{"compound": "(001) face of monoclinic HfO2, reconstructed while bare and then modified by O-to-S exchange at 11.4 per nm²", "system": "recoil ejection of HfS from the surface, 19.54 eV outward normal kick, whole HfS moiety with shared ligands, anchored by 2 Hf-O, 4 Hf-S and 2 S-Hf bonds, Hf 1.36 Å below the highest atom, 1.06 nm² cell, 0 K, 1 trajectory", "method": "r²SCAN molecular dynamics", "force on the HfS group directed back towards the surface at 301.03 fs [eV/Å]": 0.16, "force on the HfS group directed back towards the surface at 349.03 fs [eV/Å]": 0.17}